DFT results

## beta-Ga2O3, technetium-for-gallium substitution, charge +3, spin 1/2, on the Ga site with 4 O at a mean 1.84 Å, about Cs symmetry, nucleus: Ga with 4 O at 1.81 to 1.97 Å, 3.16 Å from the atom with the most spin, mean of 2 alike
r²SCAN on HSE06 geometries results
⁶⁹Ga quadrupolar coupling constant C_Q: 52.7 MHz
Voronoi spin population of the atom: 0.007 electrons

## hexagonal GaN, P at the N position next to B at the Ga position (PN–BGa), charge +1, spin 1/2, about Cs symmetry, nucleus: Ga with 3 N at 1.92 to 1.93 Å and 1 P at 2.25 Å, 2.25 Å from the atom with the most spin, mean of 2 alike
HSE results
remark: this charge is never the stable one
⁶⁹Ga quadrupolar coupling constant C_Q: 10.1 MHz
EFG asymmetry parameter η: 0.51
Voronoi spin population of the atom: 0.011 electrons
s-orbital spin population in the atom's PAW sphere: -0.002 electrons
p-orbital spin population in the atom's PAW sphere: 0.003 electrons
d-projected spin magnetization within the atom's PAW sphere: 0.005 electrons